DFT results

## BiGeScTe4, two-dimensional structure
HSE06 results
remark: doubtful
electron affinity: 4.9 eV